Computed values

HLE17 gives BaAg2 [#65] an electronic DOS in a window of about ±0.4 eV centered on the Fermi energy of 0.444 states/eV per atom. DFT (LDA) gives RuPdGe2Si2 [#166] an electronic DOS in a window of about ±0.2 eV centered on the Fermi energy of 0.433 states/eV per atom.